Simulation summary

tetragonal Ba2Mg4Sn3Bi (P-4m2, No. 115) by r2SCAN meta-GGA → imaginary part of the dielectric constant due to interband transitions at 0.5 eV 13, imaginary part of the dielectric constant due to interband transitions at 0.75 eV 9.4, imaginary part of the dielectric constant due to interband transitions at 1 eV 5.4, imaginary part of the dielectric constant due to interband transitions at 1.25 eV 5.8, imaginary part of the dielectric constant due to interband transitions at 1.5 eV 9.5, imaginary part of the dielectric constant due to interband transitions at 2 eV 17
Hf2BiP (R3m) by r2SCAN meta-GGA → imaginary part of the dielectric constant due to interband transitions at 0.5 eV 54, imaginary part of the dielectric constant due to interband transitions at 0.75 eV 55, imaginary part of the dielectric constant due to interband transitions at 1 eV 37, imaginary part of the dielectric constant due to interband transitions at 1.25 eV 28, imaginary part of the dielectric constant due to interband transitions at 1.5 eV 22, imaginary part of the dielectric constant due to interband transitions at 2 eV 22
tetragonal Ni6IrPd (P4/mmm, No. 123) by r2SCAN meta-GGA → imaginary part of the dielectric constant due to interband transitions at 3 eV 12, imaginary part of the dielectric constant due to interband transitions at 5 eV 4.7
tetragonal BaPa4O10 (I4/mmm, No. 139) by r2SCAN meta-GGA → imaginary part of the dielectric constant due to interband transitions at 3 eV 0.20, imaginary part of the dielectric constant due to interband transitions at 5 eV 5.1
cubic Ga7Sn (Fm-3m, No. 225) by r2SCAN meta-GGA → imaginary part of the dielectric constant due to interband transitions at 3 eV 5.3, imaginary part of the dielectric constant due to interband transitions at 5 eV 1.0
Sr2NiPd3Ga4 (P-4m2) by r2SCAN meta-GGA → imaginary part of the dielectric constant due to interband transitions at 3 eV 4.9, imaginary part of the dielectric constant due to interband transitions at 5 eV 4.2
Ba2Pd6SnB (R-3m) by r2SCAN meta-GGA → imaginary part of the dielectric constant due to interband transitions at 3 eV 8.4, imaginary part of the dielectric constant due to interband transitions at 5 eV 5.1
NbNi2TeSe2 (P21/m) by r²SCAN+rVV10 → imaginary part of the dielectric constant due to interband transitions at 3 eV 11, imaginary part of the dielectric constant due to interband transitions at 5 eV 6.6